First-principles data

* rhombohedral Al$_{4}$C$_{5}$Si$_{2}$ (R$\bar{3}$m): r2SCAN volume 11.0 Å^3/atom
* monoclinic BaCl$_{6}$SrZn (P2$_{1}$): r2SCAN+rVV10 E$_{form}$ -2.43 eV atom⁻¹
* tetragonal Cu$_{2}$Ge$_{5}$Se$_{8}$Te$_{4}$ (I$\bar{4}$): r2SCAN mass density 5.16 g/cm^3, E$_{coh}$ per atom 3.17 eV atom⁻¹, density of states at the Fermi level 0.342 per eV per atom
* sodium-doped SnS (10^19.42 cm⁻³) codoped with germanium (10^20.7 cm⁻³) and grown at T = 200 °C with anion share 1: HSE (33% exact exchange) defect energies in mass action log10 of the p-type carrier density in 1/cm³ 19.42, log₁₀(compensating charge density/cm⁻³) 14.25, log₁₀ of the solubility C$_{sol}$ in cm⁻³ 17.45, dopant supersaturation 0.250 eV
* trigonal GaIMgO$_{6}$ (P312): HSE06 calculated energy band gap 2.79 eV
* rhombohedral DyO$_{2}$Rb (R$\bar{3}$m): r2SCAN (remark: 4f moments left out) net magnetization 0.00 μB per atom
* orthorhombic H$_{2}$O$_{2}$Zn (Cmc2$_{1}$): r2SCAN+rVV10 E$_{form}$ -1.29 eV atom⁻¹ [measured: H2O2Zn (I, P212121): formation enthalpy -153.5 kcal/mol (298 K, stable form)]
* BiAsO4 (I41/amd): G0W0 with the Bethe-Salpeter equation (from r2SCAN) calculated G0W0+BSE optical gap 5.11 eV, lowest G₀W₀-BSE excitation energy at Q = 0 5.18 eV, calculated excitonic binding energy entering the optical bandgap 0.47 eV